Calculated properties

Compound  Space group  Method  Spin moment of oxygen [Bohr magnetons]
tetragonal KO₂  I4/mmm, tetragonal  HSEsol  0.30
tetragonal CsO₂  -  HSE06  0.31